DFT results

C2 Nb3 P2 Ti1 (P3m1)
functional: MACE-MPA-0 (machine-learned potential)
mean atomic volume: 13.4 Å³ per atom

AlBN2 (R3m), (11-20) surface, 5.7 Å film
functional: r²SCAN
conduction band minimum below the vacuum level: 2.33 eV